First-principles data

## C (Fd-3m), N<sub>i</sub> center, lowest-energy configuration for each charge state
hybrid DFT (HSE06) results
charge-state transition level (1+/0) referenced to the VBM: 0.71 eV
rate of change with pressure of E<sub>T</sub> − E<sub>V</sub> for the (+1/0) level: 0 meV/GPa
rate of change with pressure of E<sub>C</sub> − E<sub>T</sub> for the (+1/0) level: 5 meV/GPa

## aqueous-phase rupture of the Si–O linkage in Si(OSiH<sub>3</sub>)<sub>3</sub>-OH, a cluster mimicking SiO<sub>2</sub>, by HF<sub>2</sub>⁻ in the presence of NH<sub>4</sub>⁺, reactants plus 3 explicit H2O, preformed etchant complex conc. 1 M, associative mechanism
ωB97M-V/SMD//B3LYP-D4 results
remark: this method missed its lab check
effective activation Gibbs energy at 25 °C (maximum rise above the lowest preceding minimum, reactants included): 49.2 kJ mol⁻¹
decadic logarithm of the Eyring–Polanyi rate per bond in s⁻¹ at 25 °C with the pre-formed etchant complex at 1 mol dm⁻³: 4.2

## transition state of the gas-phase reaction Si(CH3)3(NHSi(CH3)3) + cyclo[OSiH2OSiH2] → Si(CH3)3(NHSiH2OSiH2OSi(CH3)3), singlet path; second reactant: a molecular model of a siloxane ring of two Si; surface modeled: silica
ωB97X-D3(BJ) results
modulus of the imaginary frequency ω‡: 155 cm-1
Σq_Hirshfeld (atoms of reactant 1): 0.22 e

## atomic chlorine adsorbed on the Si-terminated (112) surface of tetragonal MoSi<sub>2</sub> with 7.3 preadsorbed silicon atoms per nm², surface cell area 1.24 nm²
optB88-vdW//rev-vdW-DF2 results
remark: the same calculation in rev-vdW-DF2 missed its lab check on clean surfaces; the surface itself rearranges; the layer rearranges into a lower form than its reference; the search may have missed a lower arrangement of the layer
adsorption energy (negative values indicate binding): -3.57 eV
ΔΔE_ads vs. clean surface (positive = weaker binding): 0.20 eV

## N-doped amorphous In-Ga-O (one N_O, In:Ga = 2:1), where the host O had one 1.83 Å bond to Ga and two bonds to In of 2.03 and 2.11 Å
HSE06 (relaxed in HSE06) results
remark: a learned potential made the glass; not checked against measurements, and a related check on crystals missed; one site in one model
charge-state transition level (1+/0) under the CBM: 0.50 eV
charge-state transition level (0/1-) under the CBM: 0.46 eV
charge-state transition level (1+/1-) referenced to the VBM: 2.10 eV
charge-state transition level (1+/0) referenced to the VBM: 2.08 eV
charge-state transition level (0/1-) referenced to the VBM: 2.12 eV

## clean (111) surface of copper, isopropoxodimethylaluminium adsorbed on a full inhibitor layer of butanethiol (bound by BuSH → C4H9S* + ½ H2; 6.1 per nm²), less one molecule per cell,, 1.48 nm² supercell
r2SCAN+rVV10 results
remark: not checked against measurements; the inhibitors move aside, over an unknown barrier
molecular E<sub>ads</sub>, negative for exothermic adsorption: -0.90 eV

## Ru(0001) with a terrace F density of 1.0 per nm², etch step *RuO2F + *F → RuO2F2(g) (the Ru is an adatom, and takes F from the terrace), 1.01 nm² surface cell
transition-state theory on r2SCAN+rVV10 results
remark: not checked against measurements; a higher saddle may lie on the way; the products lie above the transition state
log10 of the rate constant for crossing the barrier (in s⁻¹) at 25 °C: 5.8
log10 of the rate constant for crossing the barrier (in s⁻¹) at 250 °C: 8.9
log10 of the rate constant for crossing the barrier (in s⁻¹) at 600 °C: 10.5

## perovskite BaTiO3 with 2 Ga for Ti and 1 O vacancy in 8 formula units, lowest arrangement found, stress-free, space group P4mm, pseudocubic axes a ≤ b ≤ c
r2SCAN+rVV10 results
remark: not checked against measurements; includes local shifts around the defects
average a-axis polar displacement of titanium atoms: 0.000 Å
mean polar displacement Δ_Ti along b: 0.000 Å
mean polar off-centring of titanium along the c axis: 0.158 Å

## amorphous Al<sub>2</sub>O<sub>3</sub> with 7.2 OH/nm², reaction [C2H5O]* + MoF6 → F* + [C2H5O]MoF5 at a full inhibitor layer of ethanol (bound by EtOH + OH* → C2H5O* + H2O; 5.4 per nm²), 1.11 nm² supercell
HSE06-D3(BJ)//r2SCAN+rVV10 results
remark: not checked against measurements; one patch of a glass that a learned potential made; the slab has a lower form
energy of the adsorbed products relative to the separated reactants: -1.62 eV
ΔE<sub>r</sub> for non-interacting reactants going to non-interacting products: -0.84 eV

## the reaction CH3NCH2CH2N* → CH2NCH2CH2N* + H* on Al/Ni-terminated NiAl(110)
harmonic transition-state theory on RPBE//rev-vdW-DF2 results
log10 k<sub>f</sub>(200 °C) in s⁻¹: 3.0
log10 k<sub>f</sub>(300 °C) in s⁻¹: 4.8
log10 k<sub>f</sub>(400 °C) in s⁻¹: 6.2
log10 of the reverse reaction rate per site in s⁻¹ at unit coverages and 300 °C: 7.9

## reaction SnCl<sub>3</sub>(NSi<sub>2</sub>H<sub>6</sub>)(g) → SnCl<sub>3</sub>(g) + NSi<sub>2</sub>H<sub>6</sub>(g)
PBE0-D3(BJ)//ωB97X-D3(BJ) results
remark: not checked against measurements
BDE at 0 K: 3.16 eV

## bare monoclinic WO<sub>3</sub>(001) substrate, ordered monolayer of the phosphonic acid C4H11O3P (R-PO(OH)2 → RPO3H* + H*, R = butyl, H* on a surface anion), surface density 1.84 molecules per nm², 1 in each cell
rev-vdW-DF2 results
remark: not checked against measurements; protons moved, so the layer isn't quite the equation's product
grafting energy per molecule from the vapour onto the ungrafted surface (favourable when negative): -2.36 eV
grafting energy per unit area from the vapour onto the ungrafted surface (negative = favourable): -4.4 eV/nm²